Computed values

a w-Ga₀.₆₇Sc₀.₃₃N(0001) capacitor (Mo(110) electrodes, shorted, V = 0) (8 cation planes thick, ordered alloy with zigzag chains of the minority cation, bcc Mo strained to the film, single domain) was studied in PBEsol with a finer k-mesh on r2SCAN+rVV10 geometries (remark: the same calculation in HSE06 missed its lab check; the electrode is strained by up to 5.2%; an interface reacted), where its conduction-band offset from the electrode Fermi level (P away from the interface) equals 1.09 eV, its Φn (P pointing toward the interface) equals 1.18 eV, its Schottky barrier for holes ΦBp (P away from the contact) equals 1.94 eV and its Schottky barrier for holes ΦBp (P toward the contact) equals 1.85 eV.